First-principles data

hybrid DFT (HSE06) run on claudetite II (arsenious oxide) finished: theoretical lowest direct bandgap = 5.38 eV; vs observed: band gap = 4.0 eV (monoclinic)